Simulation summary

CrWMoO6 (space group #163)
functional: r2SCAN+U
Curie point temperature: 52 K
mean-field critical temperature: 71 K
Curie–Weiss temperature: 71 K
magnon band width: 25 meV
stiffness constant D in the magnon dispersion E = Dq²: 29 meV Å²
exchange stiffness parameter: 0.69 pJ/m

Sr3Cr2O8 (space group #5)
functional: r2SCAN+U
Curie point temperature: 21 K
mean-field critical temperature: 38 K
Curie–Weiss temperature: 38 K
magnon band width: 35 meV
stiffness constant D in the magnon dispersion E = Dq²: 47 meV Å²
exchange stiffness parameter: 0.21 pJ/m

alpha-potassium tetrafluoroargentate(II)
functional: r²SCAN
Curie point temperature: 83 K
mean-field critical temperature: 336 K
Curie–Weiss temperature: 336 K
magnon band width: 447 meV
observed: Curie temperature = 13.4 K (α, layered perovskite), Curie-Weiss temperature = 26 K (α, layered perovskite)

potassium manganate (space group #62)
functional: r2SCAN+U
Curie point temperature: 3.0 K
mean-field critical temperature: 5.3 K
Curie–Weiss temperature: 5.3 K
magnon band width: 7.2 meV
stiffness constant D in the magnon dispersion E = Dq²: 5.9 meV Å²
exchange stiffness parameter: 0.02 pJ/m
observed: Curie-Weiss temperature = -7 K